Simulation summary

## AlSb (aluminum antimonide), interstitial Fe
r2SCAN+rVV10 results
nearest-neighbour Fe–Al distance, charge state +1: 2.67 Å
nearest-neighbour Fe–Al distance, charge state -1: 2.55 Å